CuAuSb (space group P4/nmm, No. 129) by r2SCAN → computed energy gap including spin-orbit interaction 0.00 eV
TlCuTeS3 (space group Cmcm) by HSE06 → computed energy gap including spin-orbit interaction 0.00 eV